Simulation summary

Within HSE06, monoclinic Ir7NiSnGe3 [Cm] (remark: doubtful: it includes the strain energy of another functional's geometry) is found to have an energy of mixing from Ir7NiGe4 and Ir7NiSn4 in the C2/m structure of 17.86 meV/atom.